First-principles data

compound  space group  case  functional  remark  mean transverse normal strain [%]
MoPtS4  P-3m1  -1% uniaxial strain along [0001]  PBE+D3(BJ)  -  0.097
Mg2Al5  I4/mmm  +2.4% uniaxial strain along [110]  GGA-PBEsol  -  -0.565
CuPt-ordered InP0.5As0.5  -  +0.5% uniaxial strain along [0001]  GGA-PBEsol  -  -0.111
Si3C  R3m  -3% uniaxial strain along [1-100]  GGA-PBE  -  0.368
CaCoNiP2  I-4m2  +2.4% uniaxial strain along [001]  GGA-PBEsol  -  -0.564
10H-ZnS  -  -2.4% uniaxial strain along [0001]  GGA-PBE  -  0.576
ordered Hf0.5Zr0.5C  P4/mmm  -0.5% uniaxial strain along [001]  GGA-PBE  -  0.090
Ti5C2N3  I4/mmm  +3% uniaxial strain along [001]  GGA-PBE  -  -0.507
Cu2Cd3P10  R3m  +0.5% uniaxial strain along [1-100]  GGA-PBEsol  -  -0.133
BaSrTi2O6  P4/mmm  -1.5% uniaxial strain along [001]  GGA-PBEsol  -  0.380
Li2FeCuO4  I-4m2  -0.5% uniaxial strain along [001]  GGA-PBEsol  -  0.165
wurtzite InN  P63mc  -0.75% uniaxial strain along [1-100]  r²SCAN  -  0.237
Ag2V3S6Te  P-62m  +1.2% uniaxial strain along [1-100]  r²SCAN  -  -0.237
SrTiO3  P63/mmc  -1% uniaxial strain along [1-100]  r²SCAN  -  0.269
CeCdCuO4  I4mm  +1% uniaxial strain along [110]  r²SCAN  -  -0.268
smithsonite (ZnCO3)  -  -2.4% uniaxial strain along [0001]  GGA-PBEsol  -  0.538
VSn2S6  P-3m1  -1.5% uniaxial strain along [0001]  rev-vdW-DF2  -  0.179
α-quartz SiO2  -  -3% uniaxial strain along [1-100]  GGA-PBEsol  -  0.301
GaAl2PAs2  P3m1  +1% uniaxial strain along [0001]  GGA-PBEsol  -  -0.197
ordered Hf0.2Ti0.8N  I4/m  +3% uniaxial strain along [001]  r²SCAN  -  -0.483
NiAgCu4Al2  R3m  -1.6% uniaxial strain along [11-20]  GGA-PBEsol  -  0.869
BaTiNi2Sb2  R3m  -2% uniaxial strain along [0001]  GGA-PBEsol  -  0.524
CsPbFBr2  P4/mmm  -0.75% uniaxial strain along [110]  DFT-LDA  -  0.305
RbLuSe2  R-3m  -3% uniaxial strain along [0001]  GGA-PBE  -  0.730
Er2CuAl3  R-3m  -0.8% uniaxial strain along [0001]  DFT-LDA  -  0.194
AlSc2Ga3N6  P3m1  -1% uniaxial strain along [0001]  GGA-PBEsol  -  0.172
Mn2CuAuIn8  P422  +2% uniaxial strain along [110]  GGA-PBE  -  -0.558
PbSnO2  P4mm  +2% uniaxial strain along [001]  PBE+D3(BJ)  -  -0.209
AuCuCd2Pb2  F222  -3% uniaxial strain along [001]  GGA-PBE  doubtful  1.134
GeSi7C7Sn  P3m1  +0.5% uniaxial strain along [0001]  GGA-PBEsol  -  -0.069
AlBN2  P3m1  +1.2% uniaxial strain along [0001]  GGA-PBEsol  -  -0.218
CrBr3  R-3  -1% uniaxial strain along [1-100]  rev-vdW-DF2  -  0.221